Simulation summary

Task: estimate the PBE result for AgAuCd2 (No. 225).
Answer: DOS within ~0.2 eV of EF 0.259 states/eV per atom, ⟨vF⟩ 14.28 10⁵ m/s, directionally averaged bare plasma frequency 8.521 eV and ρ × λ (directional average) 9.734 10⁻¹⁶ Ω m²

Task: estimate the vdW-DF result for Cu2GaInO4 (No. 12).
Answer: theoretical direct band gap 0.884 eV

Task: estimate the AM05 result for Rb2NiTe2 (Immm) (-1% uniaxial strain along [010]).
Answer: elastic strain energy 0.267 meV per atom and tension-positive uniaxial stress -0.267 GPa

Task: estimate the PET-MAD-S 1.6 (machine-learned potential) result for N4Sn3 (No. 159) (remark: without LO-TO splitting).
Answer: highest optical phonon frequency at Γ 751 cm^-1